Within PBEsol, MnHgSeTe [P3m1] (remark: not the ground state; without LO-TO splitting) is found to have a highest phonon wavenumber at q = 0 (without LO–TO splitting) of 216 1/cm. Within PBEsol, γ-TiCu [P4/nmm] (-2.4% biaxial strain parallel to (100)) (remark: without LO-TO splitting) is found to have a highest phonon wavenumber at q = 0 (without LO–TO splitting) of 320 1/cm.